First-principles data

| compound | system | method | remark | result |
|---|---|---|---|---|
| adsorbed Al(CH$_2$CHCH$_2$)(CH$_3$)$_2$ on Al-terminated Ni$_2$Al$_3$(10$\bar{1}$1) | - | rev-vdW-DF2 | this method missed its lab check | chemisorption or physisorption energy (negative if bound) -2.23 eV; E$_f$ [reference phases: Al(s), CH$_4$(g), H$_2$(g)] 2.37 eV |
| SiH$_3$N(CH$_3$)$_2$ adsorbed on an IrSi(011) slab (axes b < a < c), Si-terminated and precovered with 7.6 Si per nm² | lateral cell area: 1.57 nm² | r2SCAN+rVV10//rev-vdW-DF2 | the same calculation in rev-vdW-DF2 missed its lab check on clean surfaces | chemisorption or physisorption energy (negative if bound) -1.09 eV |
| CH3CH2I adsorbed on Ir(111) precovered with 11.6 F per nm² | 1.03 nm² cell | r2SCAN+rVV10//rev-vdW-DF2 | the same calculation in rev-vdW-DF2 missed its lab check on clean surfaces | chemisorption or physisorption energy (negative if bound) -2.72 eV; weakening of adsorption relative to the clean surface (positive if weaker) -1.31 eV |
| atomic I on Cp-precovered Rh(111) (1.9 Cp/nm²) | lateral cell area: 1.57 nm² | RPBE//rev-vdW-DF2 | the same calculation in rev-vdW-DF2 missed its lab check on clean surfaces | chemisorption or physisorption energy (negative if bound) -2.55 eV |
| SiH$_4$ on Si-terminated tetragonal MoSi$_2$(112) in the presence of preadsorbed bromine (6.5 × 10¹⁴ atoms/cm²) | lateral cell area: 1.24 nm² | r2SCAN+rVV10//rev-vdW-DF2 | the same calculation in rev-vdW-DF2 missed its lab check on clean surfaces; the surface itself rearranges; the layer has a lower arrangement that the search missed | chemisorption or physisorption energy (negative if bound) -0.25 eV; weakening of adsorption relative to the clean surface (positive if weaker) -0.03 eV |
| SiHCl$_3$ on CH$_3$-covered, Si-terminated TaSi$_2$(10$\bar{1}$2) (CH$_3$ coverage 7.9 nm⁻²) | lateral cell area: 1.53 nm² | rev-vdW-DF2 | this method missed its lab check on clean surfaces; the surface itself rearranges; the layer has a lower arrangement that the search missed | chemisorption or physisorption energy (negative if bound) -0.37 eV |
| CoCp(CO)2 adsorbed on bare β-Si3N4(0001) | coverage 0.67 × 10¹⁴ cm⁻², molecular state | rev-vdW-DF2//r2SCAN+rVV10 | not checked against measurements; the surface is metastable, as it has a lower form | E$_{slab}$+ads − E$_{slab}$ − E$_{ads}$,free -5.85 eV |
| WF$_6$ adsorbed on zb-ZnS(110) with one H$_2$S per top-layer Zn, 1/3 dissociated into SH and H | coverage 0.82 × 10¹⁴ cm⁻², molecular state | RPBE-D3//r2SCAN+rVV10 | not checked against measurements | E$_{slab}$+ads − E$_{slab}$ − E$_{ads}$,free -0.33 eV |
| NiCp(NO) adsorbed on Si-terminated NiSi2(111) precovered with 5.2 CH3 per nm² | lateral cell area: 1.15 nm² | RPBE//rev-vdW-DF2 | the same calculation in rev-vdW-DF2 missed its lab check on clean surfaces | chemisorption or physisorption energy (negative if bound) 0.80 eV; weakening of adsorption relative to the clean surface (positive if weaker) 1.00 eV |
| adsorbed Si$_2$Cl$_6$ on the Si-terminated (111) surface of C54-phase TiSi$_2$ at a CH$_3$CH(CH$_3$)O precoverage of 3.7 nm⁻² | lateral cell area: 1.36 nm² | rev-vdW-DF2 | this method missed its lab check on clean surfaces; the surface itself rearranges | chemisorption or physisorption energy (negative if bound) -0.57 eV; weakening of adsorption relative to the clean surface (positive if weaker) -0.08 eV |
| TiCpCl3 adsorbed on Si/Ti-terminated Ti5Si3(0001) | - | RPBE//rev-vdW-DF2 | the same calculation in rev-vdW-DF2 missed its lab check; the program warned about an electronic state | chemisorption or physisorption energy (negative if bound) -1.03 eV; E$_f$ (vs. Ti(s), CH$_4$(g), HCl(g), H$_2$(g)) 1.06 eV |
| NH$_2$ on unpassivated, bare Ag(111) | coverage 0.87 × 10¹⁴ cm⁻², molecular state | RPBE | the same calculation in r2SCAN+rVV10 missed its lab check | E$_{slab}$+ads − E$_{slab}$ − E$_{ads}$,free -1.43 eV |
| F_ad on the Si-terminated tetragonal WSi$_2$(112) slab already carrying Si adatoms at an areal density of 16.9 nm⁻² | lateral cell area: 1.24 nm² | rev-vdW-DF2 | this method missed its lab check on clean surfaces; the surface itself rearranges; the layer rearranges into a lower form than its reference; the layer has a lower arrangement that the search missed | chemisorption or physisorption energy (negative if bound) -5.70 eV |
| WF6 adsorbed on fluorinated α-Al2O3(1-102), with 8.2 terminal F and 8.2 bridging F per nm² | coverage 0.82 per nm², intact | rev-vdW-DF2//r2SCAN+rVV10 | not checked against measurements; the surface is metastable, as it has a lower form; a bond of the surface opens | E$_{slab}$+ads − E$_{slab}$ − E$_{ads}$,free -0.70 eV |
| ScBr$_3$ adsorbed on the CH$_3$CH(CH$_2$)CH$_3$-precovered (3.4 nm⁻²), Al/Sc-terminated Al$_3$Sc(111) surface | lateral cell area: 1.16 nm² | optB88-vdW//rev-vdW-DF2 | the same calculation in rev-vdW-DF2 missed its lab check on clean surfaces; the layer rearranges into a higher form than its reference, and a lower one may exist | chemisorption or physisorption energy (negative if bound) -1.57 eV; weakening of adsorption relative to the clean surface (positive if weaker) 1.72 eV |
| TaCl$_5$ on Si(111) terminated by one Cl atom per surface Si atom | coverage 0.87 × 10¹⁴ cm⁻², molecular state | RPBE-D3//r2SCAN+rVV10 | not checked against measurements | E$_{slab}$+ads − E$_{slab}$ − E$_{ads}$,free -0.33 eV |
| GaEt3 adsorbed on bare AlN(10-10) | coverage 1.08 × 10¹⁴ cm⁻², molecular state | rev-vdW-DF2//r2SCAN+rVV10 | not checked against measurements; at best metastable, as a reacted form is lower in r2SCAN+rVV10 | E$_{slab}$+ads − E$_{slab}$ − E$_{ads}$,free -2.44 eV |
| dimethylamine on a pristine ZrN(100) surface | coverage 0.73 × 10¹⁴ cm⁻², molecular state | rev-vdW-DF2 | the same calculation in r2SCAN+rVV10 missed its lab check | E$_{slab}$+ads − E$_{slab}$ − E$_{ads}$,free -1.11 eV |
| Cu(iPr-amd) adsorbed on Al/Cu-terminated η2-CuAl(001) (axes b < c < a) | iPr-amd: N,N'-diisopropylacetamidinate | r2SCAN+rVV10//rev-vdW-DF2 | the same calculation in rev-vdW-DF2 missed its lab check | chemisorption or physisorption energy (negative if bound) -4.74 eV; E$_f$ (vs. Cu(s), CH$_4$(g), NH$_3$(g), H$_2$(g)) 6.15 eV |
| O$_3$ adsorbed on the Ru(0001) surface precovered with 2.9 × 10^14 CH$_2$CHCH$_2$/cm² | lateral cell area: 1.02 nm² | r2SCAN+rVV10//rev-vdW-DF2 | the same calculation in rev-vdW-DF2 missed its lab check on clean surfaces; a stray imaginary mode, so a lower structure may lie near; an adsorbed state may be short-lived; it may split as it lands | chemisorption or physisorption energy (negative if bound) -4.07 eV |
| AlI3 adsorbed on Al-terminated θ-CuAl2(001) precovered with 2.2 Me-amd per nm² | 1.83 nm² cell, Me-amd: N,N'-dimethylacetamidinate | RPBE//rev-vdW-DF2 | the same calculation in rev-vdW-DF2 missed its lab check on clean surfaces; the layer rearranges into a higher form than its reference, and a lower one may exist; the layer has a lower arrangement that the search missed | chemisorption or physisorption energy (negative if bound) -0.66 eV |
| CO2 adsorbed on Si-terminated Mo3Si(110) precovered with 3.0 CO per nm² | 1.35 nm² cell | optB88-vdW//rev-vdW-DF2 | the same calculation in rev-vdW-DF2 missed its lab check on clean surfaces | chemisorption or physisorption energy (negative if bound) -0.57 eV; weakening of adsorption relative to the clean surface (positive if weaker) -0.12 eV |
| TiCl4 adsorbed on Al-terminated γ-TiAl(110) precovered with 8.8 H per nm² | 1.37 nm² cell | optB88-vdW//rev-vdW-DF2 | the same calculation in rev-vdW-DF2 missed its lab check on clean surfaces | chemisorption or physisorption energy (negative if bound) -2.56 eV; weakening of adsorption relative to the clean surface (positive if weaker) -0.07 eV |
| AlMe2(OiPr) adsorbed on bare θ-TaN(0001), ending in Ta | coverage 1.12 × 10¹⁴ cm⁻², molecular state | rev-vdW-DF2 | the same calculation in r2SCAN+rVV10 missed its lab check; counts from the monomer, though the vapour can be largely dimers; the surface is metastable, as it has a lower form; at best metastable, as a reacted form is lower in r2SCAN+rVV10 | E$_{slab}$+ads − E$_{slab}$ − E$_{ads}$,free -2.95 eV |